[HSE06@PBE] ordered CdS₀.₅Se₀.₅(11-20) (space group No. 156), 4.2-Å-thick slab: ionisation energy = 6.62 eV
[GGA-PBEsol] molybdenum(IV) sulfide (MoS₂), free-standing 2D crystal: ionisation energy = 6.00 eV
[HSE] ZrTi3O8 (space group Cmmm), (100) surface, 9.7 Å film: ionisation energy = 8.38 eV
[HSE06@PBE] Cs2BrCl (space group R-3m), (11-20) surface, 10.0 Å film: ionisation energy = 6.23 eV
[HSE06@PBE] β-lead monoxide (space group No. 57), free-standing 2D crystal, 1-layer: ionisation energy = 5.69 eV
[revPBE+D3(BJ)] InBP2 (space group R3m), (11-20) surface, 7.4 Å film: ionisation energy = 4.92 eV
[PBE0@PBE] Cd₂ZnS₂Se(100) (space group No. 119), 8.1-Å-thick slab: ionisation energy = 6.73 eV
[GGA-PBE] zinc-blende gallium(III) phosphide(110) (space group No. 216), 15.6-Å-thick slab: ionisation energy = 5.32 eV; vs observed: ionisation energy = 5.98 eV (single crystal, (110) face, 1x1 surface)
[WC] gamma-GaSe (space group R3m), sheet, 3 layers (remark: doubtful): ionisation energy = 5.19 eV; vs observed: GaSe (phase not stated): ionisation energy = 5.4 eV
[HSE06@PBE] 4H-tin(IV) sulfide (space group No. 186), free-standing 2D crystal, 3-layer-thick film: ionisation energy = 7.22 eV; vs observed: SnS2 (P-3m1): ionisation energy = 6.44 eV (single crystal, 300 K, slight surface contamination, possible band bending, XPS)
[r²SCAN] wurtzite gallium antimonide(11-20), 10.7-Å-thick slab: ionisation energy = 4.91 eV; vs observed: GaSb (F-43m): ionisation energy = 4.91 eV
[GGA-PBEsol] La₂GaAlO₆(100) (space group No. 87), 10.8-Å-thick slab: ionisation energy = 6.23 eV
[r²SCAN] tantalum(V) oxide (Ta₂O₅) (space group No. 65), (010) facet, 13.0-Å-thick slab: ionisation energy = 5.87 eV
[GGA-PBEsol] wurtzite aluminum nitride(10-10) (space group No. 186), 10.8-Å-thick slab: ionisation energy = 5.78 eV; vs observed: AlN (P63mc): ionisation energy = 9.5 eV (air-exposed epitaxial film, unchanged after sputter and anneal, synchrotron ARUPS)
[GGA-PBE] Mg₆SiGe₂(100) (space group No. 71), 9.1-Å-thick slab: ionisation energy = 3.82 eV
[GGA-PBE] tetragonal hafnium dioxide(100), 3.6-Å-thick slab: ionisation energy = 6.16 eV
[GGA-PBE] cadmium(II) sulfide (CdS) (space group No. 194), (11-20) facet, 15.3-Å-thick slab: ionisation energy = 5.99 eV; vs observed: CdS (phase not stated): ionisation energy = 7.26 eV (photothreshold)
[GGA-PBE] GeBiSbTe₄, free-standing 2D crystal (remark: doubtful): ionisation energy = 4.52 eV
[rev-vdW-DF2] SnGeSeTe (space group No. 6), free-standing 2D crystal, 1-layer (remark: doubtful): ionisation energy = 4.28 eV
[DFT-LDA] Ga₂AlAs₃, thin film exposing the (11-20) face, around 8 Å thick, {110} surface in the parent cubic setting: ionisation energy = 5.31 eV
[GGA-PBE] In₃P₂Sb(11-20) (space group No. 156), 6.6-Å-thick slab: ionisation energy = 5.01 eV
[GGA-PBE] GeSiN₂O(010) (space group No. 8), 7.5-Å-thick slab: ionisation energy = 6.44 eV
[r2SCAN+rVV10] 3R-MoSe2 (space group R3m), sheet, 2 layers (remark: doubtful): ionisation energy = 5.21 eV
[GGA-PBE] SnPbSTe(11-20) (space group No. 160), 4.4-Å-thick slab: ionisation energy = 4.70 eV